{"compound": "Sc6SnSiO2", "space_group": "Fm-3m, No. 225", "method": "r2SCAN", "theoretical electronic band gap [eV]": 0.00}